HSEsol gives cubic MgHfNi4 (space group F-43m, #216) a lowest Γ-point phonon frequency excluding acoustic modes (imaginary reported as negative) of 98.56 1/cm.
r²SCAN gives hexagonal Co6BSn2 (space group P-62m, #189) (lattice parameters set to Co6BGe2 values) a mean density of states in a window of roughly ±0.2 eV centred on E_F of 0.812 states/eV per atom, a spin polarization near E_F of -68.09 % and a maximum spin magnetic moment on a single atom of 1.276 μB.
HSE gives orthorhombic NiSe (nickel selenide) (space group Cmcm, #63) a calculated E_gap of 0.00 eV.
HSE predicts that orthorhombic MgGa2SnN4 (space group Pmm2, #25) has a calculated E_gap of 1.69 eV.
MACE-MPA-0 (machine-learned potential) gives orthorhombic Ti2CrSi6 (space group C222, #21) a cell volume per atom of 13.2 Å3/atom.
r2SCAN+rVV10 gives hexagonal CSe2 (carbon diselenide) (space group P63/mmc, #194) an optical reflectivity at a wavelength of 589 nm of 41.46 %, a refractive index at a wavelength of 589 nm of 3.340, a k at 589 nm of 1.996, a refractive index at a wavelength of 193 nm of 0.820 and a k at 193 nm of 2.499.
HSE predicts that orthorhombic TiNbRu2Co2 (space group Imm2, #44) (+2.25% biaxial strain parallel to (010)) has a mean density of states in a window of roughly ±0.2 eV centred on E_F of 0.876 states/eV per atom, a total energy per atom referenced to zero strain of 13.85 meV per atom and an average in-plane normal stress (+ tensile, − compressive) of 6.511 GPa.
PBE0 predicts that rhombohedral CaNi3SiGe3O12 (space group R-3, #148) has a maximum spin magnetic moment on a single atom of 1.734 μB.
GGA-PBEsol gives tetragonal Ti2MnFeCu2Al2 (space group P-4m2, #115) a mean density of states in a window of roughly ±0.2 eV centred on E_F of 0.743 states/eV per atom, a spin polarization near E_F of -2.16 % and a maximum spin magnetic moment on a single atom of 0.312 μB.
r²SCAN gives IrCu (space group I41/amd) a mean density of states in a window of roughly ±0.2 eV centred on E_F of 0.867 states/eV per atom, a mean carrier speed at the Fermi energy of 3.125 10⁵ m/s, a G_VRH of 91.12 GPa, an aggregate Young's modulus Y (VRH) of 244.9 GPa, an elastic constant C11 of 329.4 GPa and an elastic constant C12 of 215.2 GPa.
r²SCAN gives monoclinic Cu4SnGeTe6 (space group Cm, #8) a cell volume per atom of 27.8 Å3/atom.
GGA-PBEsol gives monoclinic CdSnSTe (space group Cm, #8) (under 1.5 GPa) a cell volume per atom of 24.4 Å3/atom.
GGA-PBEsol gives monoclinic Ge2Sb2Se5 (space group Cm, #8) (+0.5% strain applied along the [100] axis) a cell volume per atom of 25.1 Å3/atom.
r²SCAN predicts that orthorhombic Co3Pd (space group Pmmn, #59) (remark: doubtful: it includes the strain energy of another functional's geometry) has an E_f of 0.01 eV per atom.
r²SCAN predicts that NiAgAl4 (space group P3m1) has an optical reflectivity at a wavelength of 589 nm of 71.03 %, a refractive index at a wavelength of 589 nm of 2.594, a k at 589 nm of 4.785, a refractive index at a wavelength of 193 nm of 0.626 and a k at 193 nm of 2.129.
GW (G₀W₀@HSE06) gives AsNS2Cl6 (space group Immm) a calculated E_gap of 3.90 eV.
mTASK gives monoclinic Mg2Cd2S2TeSe (space group Pm, #6) an energy at which optical absorption first reaches 10 per micrometre of 4.492 eV, an optical reflectivity at a wavelength of 589 nm of 12.11 %, a refractive index at a wavelength of 589 nm of 2.067, a k at 589 nm of 0.000, a refractive index at a wavelength of 193 nm of 2.033 and a k at 193 nm of 0.822.
PET-OMAD-S (machine-learned potential) predicts that tetragonal NbW (space group I41/amd, #141) has a cell volume per atom of 16.5 Å3/atom.
RPA@r2SCAN predicts that orthorhombic MgInF5 (space group Immm, #71) (remark: doubtful: it includes the strain energy of another functional's geometry) has an E_f of -3.08 eV per atom.
r²SCAN gives tetragonal BaCu2P2 (space group I4/mmm, #139) (+3.6% biaxial strain parallel to (100)) (remark: doubtful) a total energy per atom referenced to zero strain of 21.51 meV per atom.
r²SCAN gives Zr3Pd2Cu (space group Cmmm) a mean density of states in a window of roughly ±0.2 eV centred on E_F of 1.001 states/eV per atom.
r2SCAN+rVV10 gives trigonal Ta2Sn3S3Se7 (space group P3m1, #156) a cell volume per atom of 23.8 Å3/atom.
v2-sregTM gives tetragonal PdCoPt2 (space group P4/mmm, #123) a mean density of states in a window of roughly ±0.2 eV centred on E_F of 0.941 states/eV per atom, a mean carrier speed at the Fermi energy of 3.694 10⁵ m/s, a spin polarization near E_F of -9.97 % and a maximum spin magnetic moment on a single atom of 2.088 μB.
GGA-PBEsol gives tetragonal InAlPSb (space group P-4m2, #115) (lattice parameters set to InGaPSb values) an average nearest-neighbour interatomic distance of 2.535 Å and an average Al-site bond length (4 nearest neighbors) of 2.537 Å.